Computed values

Task: estimate the r²SCAN result for In3Pt2Ti3 (P-62m).
Answer: permittivity at 633 nm (ε1) -0.88 and permittivity at 633 nm (ε2) 24

Task: estimate the r²SCAN result for Ba2BiIn3Pd4 (P-4m2).
Answer: permittivity at 633 nm (ε1) -12 and permittivity at 633 nm (ε2) 9.4

Q: What does r²SCAN give for CrNb2Si2 (P4/mbm)?
A: The permittivity at 633 nm (ε1) is 4.6 and the permittivity at 633 nm (ε2) is 24.

Task: estimate the r2SCAN+rVV10 result for TaTe4Zr (C2/m).
Answer: permittivity at 633 nm (ε1) 2.8 and permittivity at 633 nm (ε2) 6.5

Q: What does r²SCAN give for AlGe3Sr (I4mm)?
A: The permittivity at 633 nm (ε1) is 9.1 and the permittivity at 633 nm (ε2) is 13.

Task: estimate the r2SCAN+rVV10 result for AlTe5Y6 (C2/m).
Answer: permittivity at 633 nm (ε1) 3.9 and permittivity at 633 nm (ε2) 7.7

Q: What does r²SCAN give for Ga5NbRh4 (P4/mmm)?
A: The permittivity at 633 nm (ε1) is -0.63 and the permittivity at 633 nm (ε2) is 18.

Task: estimate the r2SCAN+rVV10 result for La5P6Sr (C2/m).
Answer: permittivity at 633 nm (ε1) 5.5 and permittivity at 633 nm (ε2) 6.2

Task: estimate the r²SCAN result for Cu2HfSn (P63/mmc).
Answer: permittivity at 633 nm (ε1) 14 and permittivity at 633 nm (ε2) 24

Q: What does r²SCAN give for Ba2SrPd2 (Immm)?
A: The permittivity at 633 nm (ε1) is -0.33 and the permittivity at 633 nm (ε2) is 10.

Task: estimate the r²SCAN result for Ge2Nb5Sb (I4/mcm).
Answer: permittivity at 633 nm (ε1) 0.56 and permittivity at 633 nm (ε2) 18

Task: estimate the r²SCAN result for CNY4 (Imma).
Answer: permittivity at 633 nm (ε1) 3.8 and permittivity at 633 nm (ε2) 11